According to r2SCAN+rVV10, the reaction Ge-Se + HCl → Ge-Cl + H-Se of one molecule with one Ge-Se bond in a-GeSe₂ (product of attack on Ge with 2 Se ligands, at one bond of length 2.44 Å selected for a low TS, leaving Se attached to 2 Ge at 94° relative to the bond) (remark: a learned potential made the glass; the attacked bond doesn't fully break) has a Ge–Se distance (attacked atom to leaving atom) of 2.92 Å, an interatomic distance from the attacked Ge center to the Cl of the reacting molecule of 2.26 Å, a distance between the Cl of the molecule and the transferred H of 2.88 Å and a Se(leaving)–H(transferred) distance of 1.48 Å.